| formula | system | functional | remark | IR intensity per cell from the dynamic dipole normal to the surface [km/mol] |
|---|---|---|---|---|
| amorphous HfO2 slab bearing 6.7 OH per square nanometer of surface | band of the bend of OH bonded to two Hf (the 3rd highest in wavenumber of 5 such; 2 modes per cell) at the reacting site after the step O-H* + O-HfCl3* → (O)2HfCl2* + HCl (earlier: HfCl4 binds at O-H and loses Cl as HCl), 1.2 nm² surface cell | GGA-PBEsol | not checked against measurements; one small patch, and a learned potential made the glass; the product may have lower forms | 8.8 |